{"compound": "trirutile-type MgBi2O6", "system": "vacancy on the O sublattice, site 4f at 0.3 0.3 0, in equilibrium with the phases into which the crystal would decompose", "method": "r²SCAN with HSE06 band edges", "remark": "further charges may be stable", "formation energy with Fermi level at valence band top (charge +2) [eV]": -1.02}
{"compound": "Mg23Th6(111) surface", "space_group": "Fm-3m", "system": "outermost layer Mg, subsurface 4 Mg", "method": "DFT (r2SCAN)", "work function [eV]": 3.6}
{"compound": "ZrGeSb(100) surface", "space_group": "P4/nmm", "system": "outermost layer ZrGeSb, subsurface ZrGeSb", "method": "DFT (r2SCAN)", "tensile surface stress averaged over directions [N/m]": 1.2}
{"compound": "ZnAl2S4", "space_group": "Fd-3m", "system": "N on S's site, in the growth that favours it most", "method": "r²SCAN with HSE06 band edges", "remark": "further charges may be stable", "formation energy with Fermi level in mid gap [eV]": 2.02}
{"compound": "scheelite-type LuVO4", "space_group": "I41/a", "system": "interstitial O", "method": "r²SCAN with HSE06 band edges", "transition level above valence band (+2/+1) [eV]": 0.61, "transition level below conduction band (+2/+1) [eV]": 3.56, "transition level above valence band (+1/0) [eV]": 1.16, "transition level below conduction band (+1/0) [eV]": 3.02, "transition level above valence band (0/-2) [eV]": 2.77, "transition level below conduction band (0/-2) [eV]": 1.40}
{"compound": "CdAg2GeS4(210) surface", "space_group": "Pna2_1", "system": "outermost layer Ag, subsurface AgS, from the bulk band edges", "method": "hybrid DFT (HSE06)", "ionization potential [eV]": 6.3}
{"compound": "SnHgAg2SeS3(110) surface", "space_group": "Cm", "system": "outermost layer half a plane of Hg, subsurface S, from the bulk band edges", "method": "hybrid DFT (HSE06)", "electron affinity [eV]": 5.2}
{"compound": "Hg2AgBS4", "space_group": "Pmn2_1", "system": "S-on-B antisite defect, in the growth that favours it most", "method": "r²SCAN with HSE06 band edges", "remark": "further charges may be stable", "formation energy with Fermi level in mid gap [eV]": 2.51}
{"compound": "Al2CaSr5O8F2", "space_group": "Fmm2", "system": "Ca-on-Sr antisite defect, site 8d at 0.17 0 0.34, in the growth that favours it most", "method": "r²SCAN with HSE06 band edges", "formation energy with Fermi level at valence band top (charge 0) [eV]": 0.07}
{"compound": "ordered In0.75Ga0.25P(210) surface", "space_group": "P-43m", "system": "outermost layer half a plane of InGa, subsurface P, from the bulk band edges", "method": "hybrid DFT (HSE06)", "electron affinity [eV]": 3.8}
{"compound": "InZn3CuS5", "space_group": "P1", "system": "N at the S position, site 1a at 0.37 0.41 0.8, in the growth that favours it most", "method": "r²SCAN with HSE06 band edges", "remark": "further charges may be stable", "formation energy with Fermi level at valence band top (charge 0) [eV]": 2.70, "formation energy with Fermi level at valence band top (charge -1) [eV]": 3.03}
{"compound": "Ge3Se4(001) surface", "space_group": "C2/m", "system": "outermost layer Ge, subsurface Se", "method": "DFT (r2SCAN)", "work function [eV]": 4.8}
{"compound": "4H-SiC", "system": "Cr at the Si position, site 2b at 1/3 2/3 0.25", "method": "hybrid DFT (HSE06)", "emission width at 300 K (hole capture at charge -1) [eV]": 0.45}
{"compound": "Ga2CaSe4", "space_group": "I422", "system": "Si at the Ga position", "method": "r²SCAN+rVV10 with HSE06 band edges", "remark": "further charges may be stable", "transition level above valence band (+1/-1) [eV]": 2.37, "transition level below conduction band (+1/-1) [eV]": 0.25}
{"compound": "Y11Sn10", "space_group": "I4/mmm", "system": "(001) surface, ending in half a plane of Sn over 4 Y", "method": "DFT (r2SCAN)", "tensile surface stress averaged over directions [N/m]": 1.6}
{"compound": "SrCF", "space_group": "C2/m", "system": "vacancy on the F sublattice", "method": "r²SCAN with HSE06 band edges", "transition level above valence band (+1/0) [eV]": 3.92, "transition level below conduction band (+1/0) [eV]": 1.10}
{"compound": "TaLuO4", "space_group": "I4_1/a", "system": "Ti at the Ta position", "method": "r²SCAN with HSE06 band edges", "remark": "further charges may be stable", "transition level above valence band (+1/-1) [eV]": 0.99, "transition level below conduction band (+1/-1) [eV]": 5.02, "transition level above valence band (-1/-2) [eV]": 5.08, "transition level below conduction band (-1/-2) [eV]": 0.93}
{"compound": "CsSiP2O7F", "space_group": "P2_1", "system": "Ba at the Cs position, in the growth that favours it most", "method": "r²SCAN with HSE06 band edges", "formation energy with Fermi level at valence band top (charge +1) [eV]": -2.44, "formation energy with Fermi level at valence band top (charge -1) [eV]": 7.86, "formation energy with Fermi level at valence band top (charge -2) [eV]": 14.57, "formation energy with Fermi level at valence band top (charge -3) [eV]": 19.68}
{"compound": "CoPO3F·3H2O", "space_group": "P-1", "system": "(101) surface, ending in O over FH", "method": "r²SCAN+U+rVV10", "outer atoms move out from slab middle (O) [Å]": -0.09}
{"compound": "wurtzite ZnO", "space_group": "P6_3mc", "system": "complex of Cu at the Zn position and a vacancy on the O sublattice", "method": "hybrid DFT (HSE06)", "remark": "shallow levels aren't counted", "highest stable charge [e]": 2, "lowest stable charge [e]": -1}
{"compound": "rutile (TiO2)", "system": "complex of Mg at the Ti position and Mg at the Ti position", "method": "hybrid DFT (HSE06)", "remark": "sensitive to the host's soft mode; the host may rearrange around Mg_Ti–Mg_Ti(0); shallow levels aren't counted", "highest stable charge [e]": 0}
{"compound": "Cu2YO4(11-1) surface", "space_group": "C2/c", "system": "outermost layer O, subsurface O and 3 Cu, from the bulk band edges", "method": "hybrid DFT (HSE06)", "electron affinity [eV]": 6.8}
{"compound": "Bi2Sr2O2Se3", "space_group": "C2/m", "system": "vacancy on the Bi sublattice, in the growth that favours it most", "method": "r²SCAN with HSE06 band edges", "remark": "further charges may be stable", "formation energy with Fermi level in mid gap [eV]": 1.05}
{"compound": "H3O5LiS", "space_group": "Pna2_1", "system": "interstitial O, in the growth that favours it most", "method": "r²SCAN with HSE06 band edges", "formation energy with Fermi level in mid gap [eV]": 1.84}
{"compound": "PbSe(111) surface", "space_group": "Cmcm", "system": "outermost layer PbSe, subsurface PbSe, from the bulk band edges", "experimental value": "PbSe (Fm-3m): electron affinity = 4.2 eV", "method": "hybrid DFT (HSE06)", "electron affinity [eV]": 3.7}
{"compound": "calcite-type InBO3(01-12) surface", "system": "outermost layer half a plane of BO, subsurface O", "method": "DFT (r2SCAN)", "outer atoms move out from slab middle (O) [Å]": -0.22, "outer atoms move out from slab middle (B) [Å]": -0.62}
{"compound": "AsPO4", "space_group": "Pnma", "method": "r²SCAN+rVV10", "calculated band gap [eV]": 5.4}
{"compound": "Ruddlesden–Popper TiNdNaO4", "space_group": "P4/nmm", "system": "Mg at the Nd position", "method": "r²SCAN with HSE06 band edges", "remark": "further charges may be stable; The perfect crystal gains by a distortion that a defect or a carrier set off in another calculation, so it is probably unstable at 0 K, and these numbers are for the undistorted form; 4f levels left out", "transition level above valence band (0/-1) [eV]": 1.30, "transition level below conduction band (0/-1) [eV]": 2.99}
{"compound": "BiMnO3", "space_group": "C2/c", "system": "(001) surface, ending in half a plane of Mn over O", "method": "DFT (r2SCAN)", "surface energy [J/m2]": 1.1}
{"compound": "Be13Gd(110) surface", "space_group": "Fm-3c", "system": "outermost layer Be, subsurface 2 Be", "method": "DFT (r2SCAN)", "surface energy [J/m2]": 2.5}
{"compound": "CdGa4As4S", "space_group": "R3m", "system": "Si on Ga's site, site 3a at 0 0 0.4", "method": "r²SCAN with HSE06 band edges", "transition level above valence band (+1/0) [eV]": 1.23, "transition level below conduction band (+1/0) [eV]": 0.01}
{"compound": "In6TeO12", "space_group": "R-3", "system": "interstitial O, in the growth that favours it most", "method": "r²SCAN with HSE06 band edges", "formation energy with Fermi level in mid gap [eV]": 3.16}